## intermetallic MnIr2Co (space group #123)
DFT (PBEsol) results
remark: doubtful
magnetocrystalline anisotropy energy (MAE, easy axis positive): -0.741 meV atom⁻¹
volumetric magnetocrystalline anisotropy K_mc (positive for easy axis, negative for easy plane): -9.541 MJ/m³